First-principles data

DFT (PBEsol) predicts that AlBO3 (space group R-3c) (in the FeBO3 lattice) has an average distance from each atom to its closest neighbor of 1.522 Å and an avg. NN distance at the Al site (6 neighbors) of 2.007 Å.
r2SCAN meta-GGA gives ScAl3C3 (space group P63/mmc) ((0001)-plane biaxial strain: +2.25%, cell clamped out of plane) an average distance from each atom to its closest neighbor of 2.090 Å, a d_min(C–first shell) of 1.975 Å and a longest C–neighbour distance in the first coordination sphere of 2.097 Å.
DFT (PBEsol) gives CdMgTe2 (space group Pmmm) (in the CdMnTe2 lattice) an average distance from each atom to its closest neighbor of 2.923 Å and an avg. NN distance at the Mg site (6 neighbors) of 2.930 Å.
DFT (PBE) gives RbAgAu6S4 (space group Cm) (uniaxial [010] strain of +2%, laterally clamped) an average distance from each atom to its closest neighbor of 2.464 Å, a d_min(Ag–first shell) of 2.481 Å and a longest Ag–neighbour distance in the first coordination sphere of 2.860 Å.
DFT (PBE) predicts that a two-dimensional crystal of SnGeSe2 (uniaxial strain of +2% parallel to the shortest primitive vector, no Poisson relaxation) has an average distance from each atom to its closest neighbor of 2.625 Å, a thickness between the outermost atoms of 2.681 Å, a d_min(Ge–first shell) of 2.542 Å and a longest Ge–neighbour distance in the first coordination sphere of 2.707 Å.
DFT (PBEsol) predicts that SbFeO3 (space group R3c) (shear strain of +0.75% between the [11-20] and [0001] directions) has an average distance from each atom to its closest neighbor of 1.953 Å, a d_min(O–first shell) of 1.919 Å and a longest O–neighbour distance in the first coordination sphere of 2.156 Å.
DFT (PBE) predicts that K2PbSiTe4 (space group C2/m) ((001)-plane biaxial strain: +1.5%, cell clamped out of plane) has an average distance from each atom to its closest neighbor of 3.061 Å, a d_min(Te–first shell) of 2.787 Å and a longest Te–neighbour distance in the first coordination sphere of 2.863 Å.
DFT (PBEsol) gives cubic BaNbO3 ((001)-plane biaxial strain: -3%, cell clamped out of plane) an average distance from each atom to its closest neighbor of 2.154 Å, a d_min(Nb–first shell) of 1.978 Å and a longest Nb–neighbour distance in the first coordination sphere of 2.040 Å.
DFT (PBEsol) predicts that Fe2CoNi (space group Pmm2) (shear strain of +3.6% between the [001] and [010] directions) has an average distance from each atom to its closest neighbor of 2.447 Å, a d_min(Ni–first shell) of 2.450 Å and a longest Ni–neighbour distance in the first coordination sphere of 2.503 Å.
DFT (PBE) predicts that cubic SrTiO3 (space group Pm-3m) (on the lattice of BaTiO3) has an average distance from each atom to its closest neighbor of 2.184 Å and an avg. NN distance at the Sr site (12 neighbors) of 2.852 Å.
DFT (PBEsol) predicts that AgGaHf2O6 (space group P4/mmm) (in the AgGaTi2O6 lattice) has an average distance from each atom to its closest neighbor of 2.048 Å and an avg. NN distance at the Hf site (6 neighbors) of 1.938 Å.
DFT (PBEsol) predicts that BaPbTi2O6 (space group P4/mmm) (in the BaPbHf2O6 lattice) has an average distance from each atom to its closest neighbor of 2.224 Å and an avg. NN distance at the Ti site (6 neighbors) of 2.063 Å.
DFT (PBE) gives WMoN2 (space group P-3m1) (uniaxial [0001] strain of +1.5%, laterally clamped) an average distance from each atom to its closest neighbor of 2.199 Å, a d_min(Mo–first shell) of 2.208 Å and a longest Mo–neighbour distance in the first coordination sphere of 2.208 Å.
DFT (PBEsol) predicts that zinc-blende AlP (space group F-43m) (-4.5% uniaxial strain along [110], other dimensions held) has an average distance from each atom to its closest neighbor of 2.323 Å, a d_min(Al–first shell) of 2.323 Å and a longest Al–neighbour distance in the first coordination sphere of 2.344 Å.
DFT (PBEsol) gives MoTi3Ge4 (space group R3) (on the lattice of MoMn3Ge4) an average distance from each atom to its closest neighbor of 2.470 Å and an avg. NN distance at the Ti site (13 neighbors) of 2.733 Å.
DFT (PBE) gives ScN (space group Fm-3m) (in the TiN lattice) an average distance from each atom to its closest neighbor of 2.126 Å and an avg. NN distance at the Sc site (6 neighbors) of 2.126 Å.